First-principles data

Compound  Symmetry  System  Theory  ⟨ε<sub>⊥</sub>⟩ [%]
SrTe  P63/mmc  +1.2% uniaxial strain along [11-20]  r2SCAN  -0.318